First-principles data

According to HSE06 hybrid DFT, rhombohedral CeFN in R-3m, rhombohedral has a C13 of 93.80 GPa, a C33 of 183.8 GPa, a C44 of 74.05 GPa, a polycrystalline Poisson's ratio ν (Hill average) of 0.294, a polycrystalline P-wave velocity of 5.635 km s⁻¹ and a speed of sound (shear waves, polycrystal) of 3.041 km s⁻¹.